tetragonal MnPd4Pt4 (I4/mmm) by r2SCAN → Mn 3d PDOS at E_F (states/eV/Mn atom) 0.28, Pd 4d PDOS at E_F (states/eV/Pd atom) 0.87, Pt 5d PDOS at E_F (states/eV/Pt atom) 1.12
monoclinic BiMg (C2/m) by r²SCAN+rVV10 → cell volume per atom 26.9 Å³/atom
orthorhombic CuPrSSe2Sr (Cmcm) by r2SCAN → electron band mass 0.60 mₑ
orthorhombic O7P2PtSr (Imma) by r2SCAN → cell volume per atom 13.7 Å³/atom
SrPd3Se4 (Pm-3n) by r2SCAN → elastic stiffness C11 124 GPa, elastic stiffness C12 63.9 GPa, elastic stiffness C44 27.0 GPa
tetragonal HfTi8 (I4/mmm) by r2SCAN → formation energy per atom 0.10 eV atom⁻¹
GaPSe2S2 (P1) by HSE06 → calculated band gap E_g 2.70 eV
orthorhombic AgCaI5Rb2 (Cmc21) by r²SCAN+rVV10 → energy above the convex hull 2 meV atom⁻¹, atomisation energy per atom 3.05 eV atom⁻¹, ρ_calc 4.42 g/cm³, formation energy E_f calculated with spin–orbit coupling (SOC) -1.440 eV atom⁻¹
TbWN3 (P21/m) by r2SCAN → density-of-states mass of conduction electrons 0.94 mₑ, N_c at 300 K 2.3e+19 cm⁻³, energy of the next conduction band above the lowest one 0.84 eV, m_h* 0.97 mₑ, density-of-states mass m_d* for holes 2.9 mₑ, N_v at 300 K 1.2e+20 cm⁻³
alpha-As2Cu3O8 (P21/c) by r²SCAN+U → nearest-neighbour bond length d(As–O) 1.67 Å, nearest-neighbour bond length d(Cu–O) 1.93 Å
orthorhombic AgBaGdPo3 (Cmcm) by r²SCAN+rVV10 → net spin moment 0.00 Bohr magnetons per atom
tetragonal GaHf4P (P4/mcc) by r2SCAN → number of 3p electrons per phosphorus atom in filled states 3.6, occupied P 3p band centre relative to E_F -4.60 eV
tetragonal Ga3MgPd4Sr2 (P-4m2) by r2SCAN → magnitude of the Mg quadrupole coupling constant 3.81 MHz, maximum magnesium nuclear quadrupole resonance (NQR) frequency 1.14 MHz
ThCr2Si2-type As2BaZn2 by r2SCAN → ratio of bulk modulus to shear modulus 1.98, P-wave velocity V_P 3.90 km/s, transverse sound velocity 2.14 km/s, average sound velocity 2.39 km/s, Debye temperature (Θ_D) 250 K, κ_L,min 0.56 W/m·K
RuRh5Pt2 (I4/mmm) by r2SCAN → DOS at E_F 1.10 per eV per atom
K3Tl3GeBr8 (R-3m) by r²SCAN+rVV10 → formation energy per atom -1.26 eV atom⁻¹